Computed values

When PbRe2O6 (P-31m) is calculated with r2SCAN (remark: doubtful), the formation energy is -1.5 eV per atom.